Calculated properties

DFT (r2SCAN) predicts that a neutral Fe vacancy in FePt4Ni3 (I4/mmm) (32-atom cell) has a mean outward NN displacement Δr around the defect of -0.023 Å and a largest displacement of a host atom of 0.032 Å.
DFT (r2SCAN) gives ZrW2MoN2 (P4mm) a DOS within ~0.2 eV of E_F of 0.626 states/eV per atom.
DFT (PBEsol) predicts that a tetragonal cerium silicide CeSi₂(110) slab (I4₁/amd, tetragonal) (7.1 Å thick) has an E_surf of 1.2 J/m².
optB88-vdW predicts that O incorporated on the N sublattice (ON) (site 2 of 2) in trigonal Ti₈Al₄CN₃ (P-3m1, trigonal) (11.1% O-doped) has a DOS within ~0.4 eV of E_F of 0.459 states/eV per atom.
DFT (r2SCAN) gives the (100) surface of Hf2PdSi2 (C2/m) (4.5 Å film) a WF of 4.1 eV.
r2SCAN+SOC predicts that a tetragonal titanium tantalum niobium carbide Ti₂TaNbC₄(110) slab (P4mm, tetragonal) (8.8 Å thick) (remark: doubtful: it includes the strain energy of another functional's geometry) has an E_surf of 1.6 J/m².
DFT (r2SCAN) predicts that Au incorporated on the Pd sublattice (AuPd) in cubic CaYRhPd intermetallic (F-43m, cubic) (sublattice concentration 1/8) has a DOS within ~0.4 eV of E_F of 0.423 states/eV per atom.
mBEEF predicts that the (110) surface of W2Pt3Pd (Pmm2) (4.5 Å film) has a WF of 5.2 eV.
DFT (PBEsol) predicts that orthorhombic Sc₂Mn₃Zn₂Cd₂ intermetallic (Fmm2, orthorhombic) has a calculated E_g of 0.0 eV.
DFT (r2SCAN) gives Hg incorporated on the Ag sublattice (HgAg) in monoclinic potassium gold silver oxide K₂AuAgO₄ (Pm, monoclinic) (sublattice concentration 1/4) (remark: doubtful: two programs disagree under PBEsol) a substitution energy of 0.3 eV.
DFT (LDA) gives a neutral Al vacancy in MgGa6Al (P4/mmm) (32-atom cell) a DOS within ~0.4 eV of E_F of 0.386 states/eV per atom.
r2SCAN+SOC predicts that Rb substituting for K in KNaSr2Cl6 (R3) (1 in 4) has a calculated width of the largest electronic gap close to E_F of 5.964 eV and a calculated E_LUMO − E_HOMO of 5.964 eV.
DFT (r2SCAN) gives a monoclinic copper tin bismuth telluride CuSnBiTe₃(110) slab (P2₁/m, monoclinic) (7.7 Å thick) an E_vac − E_CBM of 4.0 eV.
SevenNet-0 (machine-learned potential) predicts that a (10-10) slab of hexagonal VCu₂ intermetallic (P6/mmm, hexagonal) (14.3 Å thick) has an E_surf of 1.8 J/m².
DFT (LDA) predicts that Ga4NAs3 (Amm2) has a DOS within ~0.4 eV of E_F of 0.146 states/eV per atom.
r2SCAN+D3(BJ) gives a sheet of BiTeCl (P63mc) (3 layers) an average electron effective mass of 0.19 mₑ.